HISS run on interstitial H near the interface of amorphous La2O3 on amorphous SiO2, 5.3 Å into the amorphous La2O3 from interface 2, bonded to 1 O at charge +1, bonded to 3 La at charge -1, Fermi level at the VBM of amorphous La2O3, against H2 molecules (remark: one site in one model; the H stays a proton, with its electrons on the stack's own atoms; not converged with the cell's size; not checked against measurements) finished: formation energy (charge 0) = 0.83 eV
r2SCAN run on amorphous In-Ga oxide (In:Ga = 3:1), O atom (neighbours Ga at 1.86 Å (which has 4 O), In at 2.23 Å (5 O), In at 2.26 Å (6 O), In at 2.59 Å (6 O); 2.4 Å from the defect) at an O vacancy (charge +2; the missing O was bonded to 3 In and 1 Ga; nearest metals In at 1.9 Å, In at 2.2 Å, Ga at 2.4 Å, In at 2.6 Å and In at 3.3 Å) (remark: such values missed their lab check; a learned potential made the glass; the sign means little, as η is near 1) finished: quadrupole coupling C_Q of ¹⁷O = 3.22 MHz, field-gradient asymmetry η = 0.88